Simulation summary

DFT (LDA) predicts that strontium bismuth tantalum oxide (Sr₂BiTaO₆) [I4/m, no. 87] has a mean electron mass of 0.60 m_e.
DFT (PBEsol) predicts that thallium bismuth selenide (TlBiSe₂) [R3̄m, no. 166] has an energy of formation of -0.41 eV/atom.